We ran r2SCAN+rVV10 on monoclinic AgPbCl3 (space group Cm) and found that its E_form is -1.07 eV per atom.
We ran r2SCAN meta-GGA on Sr3Cu4Sn4 (space group I-43m) and found that its CIE L* is 79, its CIELAB a* (+ red, − green) is 1, its b* value is 5 and its chroma in the CIE L*a*b* colour space is 5.
We ran r2SCAN meta-GGA on orthorhombic GdLu7O12 (space group I212121) and found that its volume is 14.1 Å3/atom.
We ran r2SCAN+rVV10 on monoclinic Ag2ZnP2S6 (space group C2/c) and found that its m_h* along b is 1.1 m_e, its m_h at 4° to the (001) plane normal is 2.0 m_e and its hole effective mass at 4° from the a axis is 2.6 m_e.
We ran r2SCAN meta-GGA on trigonal RaMgCr2O8 (space group P-3m1) and found that its formation energy relative to the convex hull is 4 meV/atom, its energy of cohesion is 5.15 eV per atom, its mass density is 4.17 g/cc and its formation energy per atom including spin-orbit coupling is -2.411 eV per atom.
We ran r2SCAN shifted to the HSE06 gap on tetragonal Mg2NF (space group I41/amd) and found that its n_o(589 nm) is 1.84 and its refractive index for 589 nm light polarised parallel to the c-axis is 1.89.
When monoclinic Sr2GeS4 (space group P21/m) is calculated with r2SCAN+rVV10, the m_h* along b is 0.32 m_e, the hole mass 3° off the bc-plane normal is 3.0 m_e and the m_h at 3° to [001] is 7.4 m_e.
We ran r2SCAN+rVV10 on rhombohedral La8GeAs3Se4 (space group R-3m) and found that its avg. Bader charge (La) is 1.61 e, its avg. Bader charge (Ge) is -1.89 e, its avg. Bader charge (As) is -1.77 e and its avg. Bader charge (Se) is -1.43 e.